Computed values

CuMnSb in I-4m2 by DFT-LDA → near-Fermi-level density of states (DOS, window half-width ≈ 0.4 eV) 0.337 states/eV per atom, max. atomic spin moment ms 4.225 μB; vs measured: CuMnSb (cubic, F-43m): ordered moment 3.9 μB (for Mn, 4.2 K)